Calculated properties

At the PET-OMat-S (machine-learned potential) level, a neutral sulfur self-interstitial (S<sub>i</sub>) in ordered Mg<sub>0.75</sub>Zn<sub>0.25</sub>S<sub>0.5</sub>Te<sub>0.5</sub> in Cmm2 (relative to the pure elements, supercell of 32 atoms) shows a formation energy of 0.3 eV.

At the PBE+D3(BJ) level, a 2D sheet of 2H-niobium(IV) sulfide in P6<sub>3</sub>/mmc (2-layer-thick film) shows a work function of 6.1 eV.

According to PET-MAD-S 1.6+D3(BJ) (machine-learned potential), the ordered In<sub>0.75</sub>Ga<sub>0.25</sub>N (11-20) surface in R3m (5.2 Å thick film) has a surface energy of 1.7 J/m2.

At the DFT (PBEsol) level, the ordered In<sub>0.25</sub>Ga<sub>0.25</sub>Al<sub>0.5</sub>Sb (010) surface in Cm (11.0 Å thick film) shows an electron affinity of 4.2 eV.

According to DFT (PBE), In<sub>4</sub>Ga<sub>2</sub>As<sub>3</sub>Sb<sub>3</sub> in Cm has a density of states within about 0.4 eV of the Fermi level of 0.076 states/eV per atom.

According to PET-OMAD-S (machine-learned potential), a neutral Si-on-Ge antisite (4-fold site) in Ge5SiN8 in F-43m (28-atom cell, from the pure elements) has a formation energy of -1.9 eV.

According to DFT (PBE), the CoCu (10-10) surface in P-3m1 (8.7 Å thick film) has a work function of 4.7 eV.

According to DFT (PBEsol), the (100) surface of Ba2CaB2O6 in C2/m (4.2 Å film) has an electron affinity of 1.4 eV.

At the DFT (PBE) level, a selenium dopant on a phosphorus site (SeP) in NbP (niobium monophosphide) in I4<sub>1</sub>md (-2% (001) epitaxial strain, dopant fraction 1/18) shows a lattice constant a of 3.276 Å, a lattice constant c of 11.71 Å, a mean distance from the doped site to its 6 nearest neighbours of 2.571 Å and a change in volume per atom of 0.215 %.

According to r2SCAN+D3(BJ), a 2D sheet of InTe (indium(II) telluride) in R3m (2-layer-thick film) has an ionization energy of 5.3 eV.

At the WC level, the InAl<sub>2</sub>AsSb<sub>2</sub> (11-20) surface in P3m1 (8.7 Å thick film) shows an ionization energy of 4.9 eV.

According to DFT (PBEsol), a gold dopant on a mercury site (AuHg) in ordered Hg<sub>0.5</sub>Zn<sub>0.5</sub>S in P6<sub>3</sub>mc (site fraction 1/8) (remark: doubtful: the moment doesn't fit the electron count, so bands are partly filled on this k-mesh) has a net spin moment of the cell of 0.555 μB and a largest spin moment on one atom of 0.113 μB.

According to HSE06@PBE, CdZn<sub>2</sub>S<sub>2</sub>Se in F222 has a calculated band gap of 2.2 eV.

At the r2SCAN meta-GGA level, ordered In<sub>0.25</sub>Ga<sub>0.5</sub>Al<sub>0.25</sub>P in Amm2 shows a mean electron effective mass of 0.21 m_e.

According to HSE06 hybrid DFT, RbMg2AsSe in I-4m2 (under -1% of biaxial strain in the (001) plane (on the ordered crystal's own axes)) has a calculated widest gap near the Fermi level of 1.410 eV and a calculated gap between filled and empty levels of 1.410 eV.

At the DFT (PBEsol) level, LiAgCl<sub>2</sub> in P4/mmm shows a highest zone-centre vibration of the computed cell of 211.7 cm⁻¹ and an energy of mixing from LiCl and AgCl in the Fm-3m structure of 26.86 meV/atom.